Calculated properties

* MgTiN2 (Pmmn): PBEsol hole mass (harmonic mean over directions) 0.473 m_e